Calculated properties

Q: What does r²SCAN give for substitutional Cl on the Se site in ordered MgSe0.5Te0.5 (space group R3m, #160) (1 of 16 replaced)?
A: The lattice constant a is 4.397 Å, the cell parameter along the c axis is 21.52 Å, the avg. dopant–NN distance (4 neighbors) is 2.765 Å and the relative change in volume per atom is 0.463 %.

Q: What does r²SCAN give for ZnRu2V (space group Fm-3m, #225)?
A: The enthalpy of formation is -0.3 eV atom⁻¹.

Task: estimate the r²SCAN result for CuNi2Hf (space group I4/mmm, #139).
Answer: near-Fermi-level density of states (DOS, window half-width ≈ 0.2 eV) 0.378 states/eV per atom and Fermi velocity averaged over the Fermi surface 4.881 10⁵ m/s

Q: What does PBEsol+D3 give for Ge substituting for Si in high-pressure clinoenstatite (MgSiO3) (space group C2/c) (1 in 12) (remark: doubtful: it includes the strain energy of another functional's geometry)?
A: The ΔE_sub is 3.6 eV.

Q: What does GGA-PBEsol give for a (110) slab of Zn4Zr5Sc (space group P4/mmm, #123) (6.9 Å thick layer)?
A: The near-Fermi-level density of states (DOS, window half-width ≈ 0.2 eV) is 1.204 states/eV per atom.

Task: estimate the HISS+SOC result for a (100) slab of stannite CdAg2GeSe4 (11.7 Å thick layer).
Answer: computed lowest direct band-gap energy E_dir 1.950 eV

Task: estimate the r2SCAN+SOC result for SnInZn (space group F-43m, #216).
Answer: near-Fermi-level density of states (DOS, window half-width ≈ 0.4 eV) 0.414 states/eV per atom

Q: What does r²SCAN give for Zn2Pd2Ba (space group Fmmm, #69)?
A: The bulk elastic modulus is 62 GPa.

Q: What does HSE give for PdCu4O8 (space group F-43m, #216) (remark: doubtful)?
A: The average volume per atom is 11 Å^3/atom.

Q: What does GGA-PBEsol give for a neutral Ni interstitial in SrMoNiP2 (space group I-4m2) (25-atom cell)?
A: The near-Fermi-level density of states (DOS, window half-width ≈ 0.4 eV) is 0.537 states/eV per atom.

In the lab, Al2O3 (phase not stated) shows a mean surface energy of 0.905 J/m² (polycrystal).
Q: What does LDA give for a (001) slab of theta-Al2O3 (space group C2/m, #12) (10.9 Å thick layer)?
A: The E_surf is 1.9 J/m².

Q: What does HSE give for W2Mo4RuIr (space group Pmmm)?
A: The average volume per atom is 15 Å^3/atom.

Q: What does HISS give for ordered In0.5Al0.5P0.5Sb0.5 (space group P3m1, #156)?
A: The computed bandgap energy is 0.8 eV.

Q: What does LDA give for an ultrathin sheet of Sb2Se3?
A: The EA is 4.7 eV.

Q: What does r²SCAN give for a film with its surfaces parallel to the (001) planes of Zn3Hf2 (≈8 Å thick, Zn → In substitution at the outermost Zn sites)?
A: The computed bandgap energy is 0.0 eV.

Task: estimate the HSE result for a (001) slab of Pt3La3P2 (space group Cmcm, #63) (7.7 Å thick layer).
Answer: computed bandgap energy 0.0 eV